Computed values

Task: estimate the r2SCAN+U result for Ba2CoRuO6 (space group Cm).
Answer: hole effective mass along the a axis 4.4 m0 and b-axis hole mass mh,b 8.0 m0

Q: What does r²SCAN give for Sn4RuLi (space group No. 140)?
A: The N(EF) with SOC is 0.38 per eV per atom.

Task: estimate the r²SCAN result for BiGa4In2 (space group No. 10).
Answer: real relative permittivity (n² − k²) at 633 nm -43 and ε2 at 633 nm 27

Task: estimate the HSE06 result for RaLuFe4O7 (space group P1).
Answer: largest magnitude of the magnetisation integrated over one Fe-centred atomic sphere 3.77 μB and largest magnitude of the magnetisation integrated over one O-centred atomic sphere 0.21 μB

Q: What does r²SCAN give for Cu6Fe2SnS8 (space group P-4m2)?
A: The 300 K effective density of valence-band states NV is 3.1e+19 cm^-3, the VB1–VB2 splitting in the spin channel of the VBM is 0.32 eV and the absolute energy difference between the majority- and minority-spin VBMs is 0.14 eV.

Q: What does r²SCAN give for Na3CuTi2S6 (space group C2/m)?
A: The shortest Ti–S distance is 2.45 angstrom, the shortest Cu–S distance is 2.53 angstrom and the shortest Na–S distance is 2.77 angstrom.

Q: What does r2SCAN shifted to the HSE06 gap give for Li3Cd2RuO6 (space group C2/m)?
A: The computed excess of the optical onset over the energy gap is 0.13 eV, the direct-transition absorption onset at α = 10 × 10⁴ cm⁻¹ is 2.88 eV, the α_direct at λ = 589 nm is 0.00 per μm and the ideal solar cell efficiency for a 0.5 μm thick absorber with direct absorption only is 9.7 %.

Task: estimate the r²SCAN result for RuMnLaP2 (space group No. 119).
Answer: shortest Mn–P distance 2.34 angstrom, shortest Ru–P distance 2.34 angstrom and shortest La–P distance 3.19 angstrom

Task: estimate the r2SCAN+rVV10 result for GeSe2 (germanium diselenide) (space group No. 43).
Answer: electron band mass 1.60 m0

Q: What does r2SCAN+rVV10 give for YBaNaBr6 (space group No. 163)?
A: The valence-band separation Ev1 − Ev2 is 0.00 eV.

Q: What does r²SCAN give for PdDyAs (space group No. 62)?
A: The number of electrons in occupied 5d states per Dy atom is 2.1, the number of electrons in occupied 4d states per Pd atom is 9.3, the occupied Pd 4d band centre relative to EF is -3.53 eV, the number of electrons in occupied 4s states per As atom is 1.5, the occupied As 4s band centre relative to EF is -11.94 eV and the number of electrons in occupied 4p states per As atom is 3.8.

Q: What does r²SCAN give for Rh5MnS8 (space group No. 216)?
A: The local magnetic moment on Mn is 3.87 μB.

Q: What does r2SCAN+rVV10 give for YPbTlBr6 (space group No. 163)?
A: The E_hull is 37 meV atom⁻¹, the atomisation energy per atom is 3.57 eV/atom, the theoretical density is 4.90 g/cm^3 and the ΔHf (incl. SOC) is -1.440 eV/atom.

Q: What does r2SCAN+rVV10 give for LaSb2 (space group P21/c)?
A: The density of states at the Fermi energy is 0.028 per eV per atom.

Q: What does r2SCAN+U give for Mn5SnP6O24 (space group No. 1)?
A: The net magnetization is 0.13 T.

Task: estimate the r2SCAN+U result for CrFeCa2O5 (space group No. 62).
Answer: mean Bader charge on calcium atoms 1.58 e, mean Bader charge on iron atoms 1.76 e, mean Bader charge on chromium atoms 1.86 e and mean Bader charge on oxygen atoms -1.36 e

Task: estimate the r2SCAN+rVV10 result for PuYCsI6 (space group No. 149).
Answer: magnitude of ms(Pu) with SOC 5.36 μB and net spin magnetisation including spin-orbit coupling 5.86 μB per formula unit

Q: What does r2SCAN+rVV10 give for Hf3SbS8 (space group No. 166)?
A: The unscreened plasma energy of the conduction electrons is 2.00 eV, the minimum principal-axis bare plasma energy ħω_p,min is 0.38 eV, the lowest plasmon energy is 0.75 eV, the onset of interband transitions is 1.24 eV, the extent of the optically clear region above the plasmon energy is 0.49 eV and the solar absorptance of an opaque sample is 73 %.

Task: estimate the r2SCAN+rVV10 result for ordered Ba0.25Sr0.75S (space group No. 65).
Answer: B/G 1.58, P-wave velocity VP 5.00 km/s, sound velocity vT (shear mode) 2.93 km/s, Debye sound velocity vD 3.25 km/s, characteristic Debye temperature Θ 316 K and minimum phonon thermal conductivity 0.65 W/mK

Task: estimate the r2SCAN+rVV10 result for C11H11FO2 (space group No. 4).
Answer: elastic constant C11 22.0 GPa, elastic constant C12 8.0 GPa, elastic constant C13 10.0 GPa, elastic constant C22 15.1 GPa, elastic constant C23 10.6 GPa and elastic constant C33 23.7 GPa

Task: estimate the r2SCAN+rVV10 result for CsSrCdBr5 (space group C2/c).
Answer: electron band mass 0.46 m0

Q: What does r²SCAN give for Sr2P4O12·6H2O (space group No. 2)?
A: The number of electrons in occupied 1s states per H atom is 0.4, the H 1s-band center vs. VBM (occupied states) is -6.05 eV, the number of electrons in occupied 3p states per P atom is 1.1, the P 3p-band center vs. VBM (occupied states) is -5.23 eV, the number of electrons in occupied 2p states per O atom is 5.0 and the O 2p-band center vs. VBM (occupied states) is -2.64 eV.

Task: estimate the r2SCAN+rVV10 result for C6H8N4O2 (space group No. 14).
Answer: electron band mass 3.80 m0

Q: What does r2SCAN+rVV10 give for RbLaMgS3 (space group Cmcm)?
A: The electron effective mass along a is 0.57 m0, the electron effective mass along the b axis is 1.2 m0 and the me*[001] is 1.2 m0.

Q: What does r²SCAN give for V2WMn (space group P4/mmm)?
A: The vanadium 3d density of states at the Fermi energy per eV per vanadium atom is 0.37, the tungsten 5d density of states at the Fermi energy per eV per tungsten atom is 0.24 and the manganese 3d density of states at the Fermi energy per eV per manganese atom is 0.31.

Task: estimate the r2SCAN shifted to the HSE06 gap result for SrCaF4 (space group I41/amd).
Answer: direct-transition absorption onset at α = 1 × 10⁴ cm⁻¹ 9.36 eV, computed excess of the optical onset over the energy gap 0.19 eV, direct-transition absorption onset at α = 10 × 10⁴ cm⁻¹ 9.87 eV, α_direct at λ = 589 nm 0.00 per μm and ideal solar cell efficiency for a 0.5 μm thick absorber with direct absorption only 0.0 %

Q: What does r2SCAN+U give for Li2CrP2O8 (space group No. 9)?
A: The local magnetic moment on Cr is 1.76 μB.

Q: What does r2SCAN+rVV10 give for TmLa2Tl3S6 (space group No. 12)?
A: The valence-band separation Ev1 − Ev2 is 1.03 eV.

Q: What does r²SCAN give for Ta3RuRb2O12 (space group No. 166)?
A: The shortest Ru–O distance is 1.87 angstrom, the shortest Ta–O distance is 1.96 angstrom and the shortest Rb–O distance is 3.15 angstrom.

Q: What does r²SCAN give for Ag2CuSc8 (space group No. 12)?
A: The elastic constant C44 is 45.0 GPa, the elastic constant C55 is 23.9 GPa, the elastic constant C66 is 40.9 GPa, the elastic constant C15 is -4.3 GPa, the elastic constant C25 is 1.3 GPa and the elastic constant C35 is -0.8 GPa.

Task: estimate the r²SCAN result for AlCuAsO (space group No. 129).
Answer: worst-axis resistivity scaling figure of merit ρ0 × λ 251 ×10⁻¹⁶ Ω m²

Q: What does r²SCAN give for Ga3AgSc2 (space group No. 25)?
A: The shortest Ga–Ga distance is 2.51 angstrom, the shortest Ag–Ga distance is 2.53 angstrom and the shortest Sc–Ga distance is 2.94 angstrom.